Simulation summary

Formula, System, Theory, Net spin on all the Co atoms [electrons], Net spin on all the Ga atoms [electrons], Net spin on all the N atoms [electrons]
gallium(III) nitride, "Co-for-Ga substitution (Co_Ga), 0 charge state, spin-2, near-Cs symmetry", DFT-HSE06, 3.04, 0.08, 0.88